Computed values

H-free amorphous silicon oxycarbide with 9 at.% C (Si42C10O64 model), reaction Si-C + HF → Si-F + H-C of one molecule with one Si-C bond, at one 1.98 Å bond picked for a low product, with the attacked Si bonded to 3 O and 1 C, and the leaving C to 4 Si at angles of 108°, 108° and 120° to the bond / r2SCAN+rVV10 (remark: this method missed its lab check on reaction energies; the glass is a bond-switching model) / ΔG_rxn (25 °C, each gas at 1 bar) -2.05 eV / ΔG_rxn (400 °C, each gas at 1 bar) -1.44 eV / ΔG_rxn (900 °C, each gas at 1 bar) -0.63 eV
a-HfO2 surface, F surface density 6.7 nm⁻², reaction HfCl2* + F* + HCl(g) → HfCl3* + HF(g) at a top Hf atom (originally bonded to 5 F and 1 O), 1.19 nm² cell / ωB97M-V//r2SCAN+rVV10 (remark: not checked against measurements; a state may be metastable; one patch of a glass that a learned potential made; the surface is metastable, as it has a lower form) / ligand-uptake reaction energy 0.26 eV
reaction 3 MoO2Br2(g) → Mo(s) + 2 MoOBr3(g) + 2 O2(g) / RPBE//rev-vdW-DF2 (remark: this method missed its lab check, putting depositions too far uphill) / E_elec(products) − E_elec(reactants) 10.24 eV / reaction Gibbs energy at 200 °C with all gaseous species at partial pressures of 1 bar 9.33 eV / reaction Gibbs energy at 300 °C with all gaseous species at partial pressures of 1 bar 9.15 eV / reaction Gibbs energy at 400 °C with all gaseous species at partial pressures of 1 bar 8.97 eV
cerium-doped ZrO2, antipolar orthorhombic phase (Pbca), dopant concentration 6.25% of cation sites, clamped to the polar phase's (111) plane at -3% biaxial strain, in its own lowest orientation, one quasi-random Zr30Ce2O64 cell / r2SCAN (remark: not checked against measurements) / relative energy (polar Pca2_1 film = 0) -8.9 meV per formula unit
single Ru adatom on the Co_0.75Pd_0.25 top layer of Co(0001) / RPBE (remark: the same calculation in r2SCAN+rVV10 missed its lab check on metal adatoms; the added element's arrangement is assumed) / Ead, free-atom reference (negative for exothermic adsorption) -4.327 eV
Pd(100) substrate with a pseudomorphic Nb coating / rev-vdW-DF2 (remark: the same calculation in r2SCAN+rVV10 missed its lab check on wetting) / formation energy per atom of monolayer 1 relative to the unstrained bulk metal (negative = wetting) 0.08 eV / ΔEf (ML 2) per atom vs. unstrained bulk metal -0.34 eV / ΔEf (ML 3) per atom vs. unstrained bulk metal 0.29 eV / Δγ = (EML/sub − E_sub − N E_bulk)/A 0.16 J/m² / energy change per atom on swapping the first monolayer with the substrate's outermost layer -1.29 eV
gallium zinc oxide (amorphous, 5 Ga per 1 Zn), Ga atom (with a share of the trapped electrons; neighbours O at 1.90, 1.92 and 1.93 Å; nearest metal Ga at 2.45 Å; 1.87 Å from the defect) at an O vacancy (charge 0; the missing O was bonded to 3 Ga; nearest metals Ga at 1.5 Å, Ga at 1.9 Å, Ga at 2.5 Å, Ga at 3.1 Å and Ga at 3.5 Å) / LAK ΔSCF on r2SCAN geometries (remark: not checked against measurements; a learned potential made the glass) / Ga 2p chemical shift in binding energy, referenced to the average of all Ga sites in the defect-free film -0.53 eV
bare β-Si3N4(0001), N atom (bonded to 2 C and Si, and to Si of the surface) of intact adsorbed SiMe3(NMe2), coverage 0.67 per nm² / r2SCAN ΔSCF on r2SCAN+rVV10 geometries (remark: its lab check passed, but had no case like this; the surface is metastable, as it has a lower form; at best metastable, as a reacted form is lower) / N 1s binding energy (referenced to the vacuum level of the adsorbate-free surface, calibrated to one measured line) 405.76 eV / N 1s chemical shift referenced to the substrate's own N 1s line 3.12 eV / initial-state component of the N 1s binding energy shift with respect to the substrate line 2.87 eV / N 1s final-state shift vs. the substrate line 0.25 eV
wurtzite gallium mononitride (space group P6_3mc), F on the N site (F_N), neutral, F relaxed off the site, like an interstitial beside a vacancy / r2SCAN (remark: rough, as an atom is too loosely held to be harmonic) / F–Ga stretching force constant for the nearest Ga among the neighbors of F and of its initial site 6.5 eV/Å² / longitudinal force constant between F and the 2nd nearest of the Ga atoms neighboring it or its starting site 4.7 eV/Å² / k_stretch(F–Ga) for the 3rd closest Ga to F among those adjacent to it or to its initial site 1.2 eV/Å² / F–N stretching force constant for the nearest N among the neighbors of F and of its initial site 4.0 eV/Å² / longitudinal force constant between F and the 2nd nearest of the N atoms neighboring it or its starting site 3.8 eV/Å² / F–Ga bond-stretching force constant (4th closest Ga atom among the neighbours of F and of its original site) 1.2 eV/Å²
perovskite CaTiO3 with 2 substitutional Y_Ca and 1 V_Ca in 8 formula units, lowest arrangement found, stress-free, space group Pm, pseudocubic axes a ≤ b ≤ c, single domain at 0 K and fixed strain / PBEsol (remark: the same calculation in r2SCAN+rVV10 missed its lab check; the perovskite cell's tilts and polarity may come from its cation order; the cell is polar, so this may be a frozen ferroelectric's response; r2SCAN+rVV10 overestimates undoped CaTiO3's permittivity) / mean static dielectric constant ε0 115 / total (electronic + ionic) dielectric constant along a 188 / εb(0) 97.3 / static εr along c 60.6
4H-carborundum, Mn on the Si site (Mn_Si), 4H polytype, quasi-cubic (k) Si site, charge -2, 5 unpaired electrons, no free-carrier scattering, 1e20 defects/cm³, averaged over directions / HSE06 (partly with r2SCAN force constants) + T-matrix and Boltzmann transport (remark: the same calculation in r2SCAN missed its lab check on dopants that give free carriers; the defect's scattering is probably a little low; leaves out scattering by the defect's spin or reorientation) / lattice contribution to the thermal conductivity at 200 K 388 W/mK / lattice contribution to the thermal conductivity at 400 K 157 W/mK / lattice contribution to the thermal conductivity at 600 K 105 W/mK
α-quartz silicon(IV) oxide, P on the O site (P_O), net spin 0 μB at charge +5 and 1 μB at charge +4 / r2SCAN (remark: it has rearranged away from the named sites; an unsure charge correction; such values missed their lab check) / E_rel (q = +5, from the q = +4 geometry) 1.62 eV / E_rel (q = +4, from the q = +5 geometry) 2.82 eV